DFT results

Cd2 Pt6 Rh3 Zn1 in C2/m, #12
functional: WC
remark: doubtful: it includes the strain energy of another functional's geometry
energy of mixing ΔE$_{mix}$ (reference states: RhPt$_2$Zn and RhPt$_2$Cd, both in space group Cmmm): 5.556 meV per atom